Calculated properties

| formula | symmetry | case | theory | remark | equilibrium Ea for Mo-vacancy-assisted diffusion from the ground-state site, Mo-rich [eV] | activation energy for Mo-vacancy-mediated diffusion at equilibrium under N-rich conditions, referenced to the most stable site [eV] |
|---|---|---|---|---|---|---|
| molybdenum mononitride | Pnma, No. 62 | dissolved Cd, rich limits from the elemental reference phases or the onset of spontaneous vacancy formation, neglecting secondary compound phases | optB86b-vdW on r²SCAN geometries | the same calculation in r2SCAN missed its lab check; the perfect host can distort, which makes this less sure; this route is in doubt | 3.68 | 2.61 |